[r2SCAN meta-GGA] Ti3NiRh2Ga3 (P-62m): Ti 3d projected DOS at the Fermi level (states/eV per Ti atom) = 0.33, Ni 3d projected DOS at the Fermi level (states/eV per Ni atom) = 0.25, Rh 4d projected DOS at the Fermi level (states/eV per Rh atom) = 0.080, Ga 4s projected DOS at the Fermi level (states/eV per Ga atom) = 0.007, Ga 4p projected DOS at the Fermi level (states/eV per Ga atom) = 0.12
[r²SCAN+rVV10 shifted to the HSE06 gap] Fr2RbGdCl6 (Fm-3m): E_onset (direct absorption, α = 10/μm) = 7.27 eV, absorption coefficient at 589 nm from direct transitions = 0.00 per μm, ideal solar cell efficiency η (thickness L = 0.5 μm, direct absorption) = 0.0 %
[r2SCAN meta-GGA] HfCoB3 (Cmcm): stiffness matrix element C44 = 198 GPa, stiffness matrix element C55 = 221 GPa, stiffness matrix element C66 = 215 GPa
[r²SCAN+rVV10] Sn(BF4)2 (tin(II) fluoroborate) (C2/m): valence-band hole effective mass at an angle of 2° to c = 1.7 m_0, b-axis hole effective mass = 1.8 m_0
[r2SCAN meta-GGA] MgWNi14 (P4/mmm): average QTAIM charge of Mg = 1.60 e, average QTAIM charge of W = 0.76 e, average QTAIM charge of Ni = -0.17 e
[r2SCAN meta-GGA] Sr4Pd3P (Pmm2): calculated band gap = 0.00 eV
[r²SCAN+rVV10 shifted to the HSE06 gap] C18H14CuN8 (P-1): long-wavelength limit of the optical refractive index n_∞ = 1.73, high-frequency relative permittivity = 2.98, RI at 589 nm = 1.76, Δn (long-wavelength limit) = 0.225, double refraction for 589 nm light = 0.249, Abbe number V_d = 32
[r²SCAN+rVV10] SbSeBr (antimony selenide bromide) (Pnma): average QTAIM atomic volume of Sb = 23.1 Å^3, average QTAIM atomic volume of Se = 29.0 Å^3, average QTAIM atomic volume of Br = 34.6 Å^3
[r2SCAN meta-GGA] SrCo4B4 (P42/n): average volume per atom = 10.5 A^3/atom
[HSE06 hybrid DFT] InGeO3 (C2/c): calculated band gap = 2.87 eV
[r2SCAN meta-GGA] Pd2SnSb (Pbcm): Pd–Sb nearest-neighbor distance = 2.72 Å, Pd–Sn nearest-neighbor distance = 2.73 Å
[r²SCAN+rVV10] SrTeSe3 (Pnma): average volume per atom = 26.9 A^3/atom